InPO4 [Pnma], carriers: electrons
functional: HSE06 with spin-orbit coupling where it matters, at 300 K
density of states effective mass for electrons mde with the HSE06 hybrid functional: 0.42 m_e

Tl2GeO3 [C2/c], carriers: electrons
functional: HSE06 with spin-orbit coupling where it matters, at 300 K
density of states effective mass for electrons mde with the HSE06 hybrid functional: 0.91 m_e

SiO5S [C2/c]
functional: HSE06 with spin-orbit coupling where it matters, at 300 K
density of states effective mass for electrons mde with the HSE06 hybrid functional: 0.57 m_e

Ca3MgCdO5 (calcium magnesium cadmium oxide) [P3m1]
functional: HSE06 with spin-orbit coupling where it matters, at 300 K
density of states effective mass for electrons mde with the HSE06 hybrid functional: 0.51 m_e